DFT results

formula; space group; method; heat of formation [eV per atom]; observed
CsIn2C4; Pmma; r2SCAN+rVV10; -0.07; -
MgNiP2; P21/c; r2SCAN; -0.44; -
F4 K2 O1 Te1; #15; r2SCAN; -2.46; -
Cs2AgAsBr6; Fm-3m; r2SCAN+rVV10; -1.16; -
Ag1 Cd5 Na2; #139; r2SCAN; -0.04; -
Ag1 K2 Mg3 Sb3; #174; r2SCAN; -0.55; -
Co1 Fe4 Mn1 Si2; #25; r2SCAN; -0.23; -
chalcopyrite CuGaSe2; I-42d; r2SCAN; -0.57; formation enthalpy -316.6 kJ/mol
CaRh2PdB2; Cmmm; r2SCAN; -0.58; -
zirconium pentatelluride (ZrTe₅); #63; r2SCAN+rVV10; -0.57; -
TiSnO4; Pc; r2SCAN+rVV10; -2.64; -
Ca1 N3 Ti2; #71; r2SCAN; -1.72; -
Ba1 Ga1 H1 Sn1; #156; HSE06; -0.58; -
Mg1 Rh6 Sb6 Sr4; #229; r2SCAN; -0.78; -
H2 Rb2 Se1 Te1; #12; r2SCAN+rVV10; -0.74; -
B2 Ge1 O5; #33; r2SCAN; -2.23; -
Au1 B1 O3; #12; r2SCAN; -1.16; -
Li2 Pd1 Rh2 Zn1; #123; r2SCAN; -0.23; -
PbMgSe2; Pmn21; rev-vdW-DF2; -0.88; -
hexagonal antiperovskite Ba₃BiN; -; r2SCAN+rVV10; -1.09; -
Sm3SnC; Pm-3m; r2SCAN; -0.67; -
YPtP; P-6m2; r2SCAN; -1.52; -
La3 Th2; #166; r2SCAN+rVV10; 0.03; -
BaCuIn6; P4/mmm; r2SCAN; -0.32; -
Cr3GaN; P-4m2; r2SCAN; -0.35; -
ScZrAl4; R-3m; r2SCAN; -0.57; -
PmInSe2; R-3m; r2SCAN; -1.50; -
O2 Pt1 Rh1; #166; r2SCAN; -0.71; -
Ac1 Ba2 Nb7 O17; #10; r2SCAN; -3.00; -
MgHgAsO4; P-1; r2SCAN+rVV10; -1.73; -
ilmenite-type cadmium metagermanate; -; HSE06; -1.48; -
Cu1 Mg1 Sn1; #131; r2SCAN; -0.06; -